DFT results

compound & space group & system & method & bond length d of the most stretched Co–Co pair at a shear strain of 0% [Å] & bond length d of the most stretched Co–Co pair at a shear strain of 1.4% [Å] & bond length d of the most stretched Co–Co pair at a shear strain of 3.5% [Å] & bond length d of the most stretched Co–Co pair at a shear strain of 7% [Å] & bond length d of the most stretched Co–Co pair at a shear strain of 10.5% [Å] & bond length d of the most stretched Co–Co pair at a shear strain of 12.2% [Å] \\
\hline
Co & P6$_{3}$/mmc & fully relaxed (11-22)[-1-123] shear deformation & PBEsol & 2.440 & 2.455 & 2.480 & 2.529 & 2.588 & 2.621 \\